In the lab, RbClO4 (Pnma) shows a formation enthalpy of -0.75526 eV/atom (298 K).
Q: What does PBE0 give for RbClO₄ (rubidium perchlorate) (space group I4₁/amd, tetragonal)?
A: The formation energy is -0.63 eV per atom.

Q: What does DFT-PBE give for Re₂SbO₆ (space group C2/c, monoclinic)?
A: The formation energy is -1.47 eV per atom.

Task: estimate the DFT-r2SCAN result for Ta3W2B4C3 (space group P-6m2).
Answer: formation energy -0.47 eV per atom

Q: What does r2SCAN+U+rVV10 give for ReMnBr₆ (space group Imm2, orthorhombic)?
A: The formation energy is -0.69 eV per atom.